Simulation summary

Q: What does GFN1-xTB (tight binding) give for ordered Ga0.25Al0.75P0.75As0.25 [R3m]?
A: The elastic constant C44 is 30.70 GPa, the Poisson's ratio (Hill average) is 0.279, the Vickers hardness (empirical estimate) is 5.287 GPa, the longitudinal speed of sound in a polycrystal is 6.122 km/s, the transverse speed of sound in a polycrystal is 3.388 km/s and the elastic Debye temperature is 403.1 K.